## scandium aluminate perovskite (Pnma)
DFT (r2SCAN) results
crystallographic density Dx: 4.29 g/cm3
E_hull (compound itself excluded from the hull): 15 meV atom⁻¹
crystal binding energy relative to isolated atoms: 6.80 eV per atom
observed: density 4.28 g/cm³ (perovskite)

## BaPbTe (P4/nmm)
r2SCAN+rVV10 results
crystallographic density Dx: 6.60 g/cm3
E_hull (compound itself excluded from the hull): 76 meV atom⁻¹
crystal binding energy relative to isolated atoms: 3.94 eV per atom
DOS(EF): 0.26 per eV per atom

## orthorhombic Au7Pd5 (Cmmm)
DFT (r2SCAN) results
crystallographic density Dx: 16.15 g/cm3
crystal binding energy relative to isolated atoms: 3.81 eV per atom
DOS(EF): 0.32 per eV per atom

## orthorhombic V5MnO12 (Amm2)
r2SCANh results
crystallographic density Dx: 4.80 g/cm3
E_hull (compound itself excluded from the hull): 28 meV atom⁻¹

## Ru2ZrGe (Fm-3m)
DFT (r2SCAN) results
crystallographic density Dx: 9.98 g/cm3
E_hull (compound itself excluded from the hull): -21 meV atom⁻¹
crystal binding energy relative to isolated atoms: 6.20 eV per atom

## CsBrO3 (R3m)
DFT (r2SCAN) results
crystallographic density Dx: 4.30 g/cm3
crystal binding energy relative to isolated atoms: 2.80 eV per atom

## AlAsS (P213)
r2SCAN+rVV10 results
crystallographic density Dx: 4.09 g/cm3
E_hull (compound itself excluded from the hull): 202 meV atom⁻¹
crystal binding energy relative to isolated atoms: 3.93 eV per atom

## Cd2Se3S (Pm)
r2SCAN+rVV10 results
crystallographic density Dx: 5.65 g/cm3
E_hull (compound itself excluded from the hull): 79 meV atom⁻¹
crystal binding energy relative to isolated atoms: 2.73 eV per atom

## HgIn2Te2 (P21/m)
r2SCAN+rVV10 results
crystallographic density Dx: 7.55 g/cm3
E_hull (compound itself excluded from the hull): 86 meV atom⁻¹
crystal binding energy relative to isolated atoms: 2.47 eV per atom
DOS(EF): 0.35 per eV per atom

## orthorhombic W2Ta3B12 (Immm)
DFT (r2SCAN) results
crystallographic density Dx: 11.09 g/cm3
E_hull (compound itself excluded from the hull): 60 meV atom⁻¹
crystal binding energy relative to isolated atoms: 7.21 eV per atom
DOS(EF): 0.22 per eV per atom

## K2Pr3CuIn2SeS6 (P3m1)
r2SCAN+rVV10 results
crystallographic density Dx: 4.38 g/cm3

## BiGa2O4 (I41/amd)
DFT (r2SCAN) results
crystallographic density Dx: 6.17 g/cm3
E_hull (compound itself excluded from the hull): 151 meV atom⁻¹
crystal binding energy relative to isolated atoms: 4.42 eV per atom
DOS(EF): 0.03 per eV per atom